First-principles data

At the r²SCAN+rVV10 level, the (103) surface plane of Y2TeS2 in Immm, no. 71 shows a surface formation energy of 0.6 J/m2.
At the r²SCAN+rVV10 level, Tl4Sc5 in P6_3/mcm, no. 193 shows a calculated density of 8.36 g/cc, an energy above the convex hull of competing phases of 2 meV atom⁻¹, an E_coh per atom of 3.78 eV per atom and a Fermi-level density of states of 0.64 per eV per atom.
According to r²SCAN+rVV10, thortveitite (Sc2Si2O7) in C2/m has an energy separation to the next conduction band at the CBM of 0.76 eV, a minimum splitting between the top two valence bands near the VBM of 0.04 eV, a hole effective mass in the lightest direction of 1.86 m0, a largest principal effective mass of holes of 7.64 m0, a depth of the highest opposite-spin valence state below the valence band maximum of 0.00 eV and an energy separation to the next band at the valence band maximum of 0.50 eV.
At the r²SCAN level, Mo2Nb2Ta in I4/mmm, no. 139 shows a magnetic moment of 0.0 μB/atom.
At the G0W0 from r²SCAN level, TiTm2O5 in Pnma, no. 62 (remark: 4f levels left out) shows a calculated difference between the direct and fundamental G0W0 band gaps without excitonic effects of 0.13 eV.
At the r²SCAN0 level, Hf7NiO16 in P1, no. 1 (NSP calculation) shows a calculated density of 9.73 g/cc.
At the r²SCAN level, α-AgMgSb shows a r2SCAN-calculated ε_inf of 20.48.
According to HSE, SnTiO4 in P-42_1m, no. 113 has a heat of formation of -2.4 eV per atom.
According to r²SCAN, the (0001) surface of CrTa3Se6 in P6322 has a ΔE_ads of undissociated NH3 at the r²SCAN level of -1.32 eV.
At the r²SCAN level, the (010) surface plane of Be2Mo5B4 in Cmmm, no. 65 shows a r²SCAN adsorption energy of H2O of -0.88 eV.
According to r²SCAN+rVV10, RhY2Si2 in C2/m, no. 12 (NSP calculation) has a calculated density of 5.74 g/cc, an E_coh per atom of 5.87 eV per atom and a Fermi-level density of states of 0.588 per eV per atom.
At the DD-r²SCANH with spin-orbit coupling level, ZnGeAsP in Cc, no. 9 shows a calculated E_gap of 1.5 eV.
According to HSE, Ga4Te5S in Pmm2 has a calculated E_gap of 1.0 eV.
According to r²SCAN, ZnMgGeS4 in I-4, no. 82 has an average volume per atom of 22 Å³ per atom.
At the the study of a defect in HSE06 (with r²SCAN's lattice and size correction) level, As on Hf's site in monoclinic HfO2 in P21/c shows a donor level below the CBM (HSE06) of 3.50 eV, a HSE06 acceptor ionisation energy of the defect, measured from the top of the valence band of 2.22 eV and an ionisation energy of the defect's deepest level with respect to the nearer band edge (HSE06) of 2.22 eV.
According to r²SCAN+rVV10, GaLaTe2 in R-3m, no. 166 has a heat of formation of -1.1 eV per atom.
According to r²SCAN, IrSc3O7 in C222_1, no. 20 has an elongation of the equilibrium crystal habit of 1.12, a Wulff shape flatness of 1.11, a percentage of total facet area from the dominant form in the equilibrium morphology of 55 %, a surface energy weighted by Wulff facet area fractions of 1.085 J/m2, a formation energy of a 5 nm nanoparticle of -2.721 eV per atom and an equilibrium crystal shape (ECS) sphericity Ψ of 0.86.
According to HSE, FeMnBiSrO6 in R3, no. 146 has a magnetic moment of 0.8 μB/atom.
At the r²SCAN level, Sn6Mn6Zr in P6/mmm, no. 191 shows an average volume per atom of 19 Å³ per atom.
According to HSE06, as a correction to r²SCAN+rVV10, the (010) surface plane of Cd2HgTe3 in Cc, no. 9 has an ionisation energy calculated with HSE06 of 5.54 eV and an electron affinity (EA) from the HSE06 hybrid functional of 4.42 eV.
According to r²SCAN, SnPdSe2 in Pbcm, no. 57 has an average volume per atom of 23 Å³ per atom.
At the r²SCAN level, Cu3Ge in Pm-3m, no. 221 shows an average volume per atom of 12 Å³ per atom.
According to r²SCAN, AlScO3 in R-3, no. 148 has a heat of formation of -3.5 eV per atom.
According to r²SCAN, Zr5K4O12 in P-3m1, no. 164 has a calculated density of 4.34 g/cc, an energy above the convex hull of competing phases of -27 meV atom⁻¹ and an E_coh per atom of 6.33 eV per atom.
At the DD-r²SCANH with spin-orbit coupling level, VCuK2Se4 in Fddd, no. 70 shows an E_g^dir − E_g (DD-r2SCANH) of 0.17 eV.
According to r²SCAN+rVV10, SnZnCu2TeSe3 in P1, no. 1 has a bulk elastic modulus of 64 GPa.
At the r²SCAN+rVV10 level, Cd11TcAs24 in C222, no. 21 shows a calculated density of 5.87 g/cc, an energy above the convex hull of competing phases of 85 meV atom⁻¹ and an E_coh per atom of 2.69 eV per atom.
According to HSE, zinc-blende Ge0.5Si0.5 has a magnetic moment of 0.0 μB/atom.
According to r²SCAN, Lu3P2S in P-3m1, no. 164 has a bulk elastic modulus of 97 GPa.
At the DD-r²SCANH with spin-orbit coupling level, Al2Ge2O7 in P2_1/c, no. 14 shows a calculated E_gap of 7.4 eV.
According to r²SCAN, Zr4PS5 in C2/m, no. 12 has a heat of formation of -1.8 eV per atom.
According to DD-r²SCANH with spin-orbit coupling, YRbTe2 in P6_3/mmc, no. 194 has an E_g^dir − E_g (DD-r2SCANH) of 0.88 eV.